DFT results

When InNpVCl₆ in P3̄1c is calculated with r2SCAN+U, the magnetization M is 0.00 μB per atom. When GdCd₄O(BO₃)₃ in Cm is calculated with DFT (r2SCAN), the magnetization M is 0.00 μB per atom. When MnNi₄Zn in P1̄ is calculated with DFT (r2SCAN), the magnetization M is 0.96 μB per atom. When LaCoZn₃ in P2₁/m is calculated with DFT (r2SCAN), the magnetization M is 0.31 μB per atom. We ran r2SCAN+rVV10 on RbNa₂NpBr₆ in R3 and found that its magnetization M is 0.40 μB per atom. When CsFeBr₄ in Pnma is calculated with r2SCAN+U+rVV10, the magnetization M is 0.00 μB per atom. We ran DFT (r2SCAN) on Yb₂ZnOsO₆ in C2/m and found that its magnetization M is 0.00 μB per atom. We ran r2SCAN+rVV10 on InAl₂Br₈ in C2/m and found that its magnetization M is 0.00 μB per atom. When TaV6Mo2 in C2/m is calculated with DFT (r2SCAN), the magnetization M is 0.16 μB per atom. When Sc₃MgO in Pm is calculated with DFT (r2SCAN), the magnetization M is 0.06 μB per atom. When C₄₅H₂₇EuO₆ in P1 is calculated with r2SCAN+rVV10, the magnetization M is 0.08 μB per atom. We ran DFT (r2SCAN) on Ti₃V₃Pd₂ in Pmm2 and found that its magnetization M is 0.00 μB per atom. We ran r2SCAN+U on CrMoO₄ in Cmmm and found that its magnetization M is 0.67 μB per atom. When V₂PdGa in P4/mmm is calculated with DFT (r2SCAN), the magnetization M is 0.00 μB per atom. We ran DFT (r2SCAN) on Hf₂TiZn in P4/mmm and found that its magnetization M is 0.00 μB per atom. When TiCrIrAl in F-43m is calculated with DFT (r2SCAN), the magnetization M is 0.50 μB per atom. We ran r2SCAN+U on NiTe₄O₁₂ in P1 and found that its magnetization M is 0.12 μB per atom. We ran DFT (r2SCAN) on Mn₂Cu₃Ge in P6₃/mmc and found that its magnetization M is 0.00 μB per atom. When Tl₃Cr₂NpSe₆ in C2/m is calculated with r2SCAN+rVV10, the magnetization M is 0.83 μB per atom. When MnFe3Al in P21/c is calculated with DFT (r2SCAN), the magnetization M is 2.17 μB per atom. When K₂Cu₃P₄O₁₂F₄ in P2₁/c is calculated with r2SCAN+U, the magnetization M is 0.04 μB per atom. We ran r2SCAN+rVV10 on Pb₂US₄Br in C2/m and found that its magnetization M is 0.00 μB per atom. When SrCaCu(PO₄)₂ in P1̄ is calculated with r2SCAN+U, the magnetization M is 0.00 μB per atom. When MoMn₂Ir in Imm2 is calculated with DFT (r2SCAN), the magnetization M is 0.00 μB per atom. We ran DFT (r2SCAN) on PuSb4O12 in Im-3 and found that its magnetization M is 0.24 μB per atom. When Sc₄Bi₂N in I4/mmm is calculated with DFT (r2SCAN), the magnetization M is 0.25 μB per atom. We ran DFT (r2SCAN) on Y₄Mg₅ in I4/mmm and found that its magnetization M is 0.11 μB per atom. We ran DFT (r2SCAN) on Ti4Zn3Ga in Pmmm and found that its magnetization M is 0.00 μB per atom. When TlRuSbO₆ in P312 is calculated with DFT (r2SCAN), the magnetization M is 0.23 μB per atom. When V₄MoSn in P4/mmm is calculated with DFT (r2SCAN), the magnetization M is 0.00 μB per atom. When V₃CrFe₂ in P4/mmm is calculated with DFT (r2SCAN), the magnetization M is 0.24 μB per atom. When Cu₂GeF₈ in C2/m is calculated with r2SCAN+rVV10, the magnetization M is 0.00 μB per atom.